Simulation summary

compound  symmetry  system  method  result
rocksalt titanium(IV) carbide  -  Cr atom occupying a Ti lattice site (Cr_Ti), 1 in 16  DFT (r2SCAN)  density of states within about 0.4 eV of the Fermi level 0.279 states/eV per atom
HfMo3Si3V2  Amm2  -  DFT (r2SCAN)  mean distance from V to its 11 nearest neighbours 2.777 Å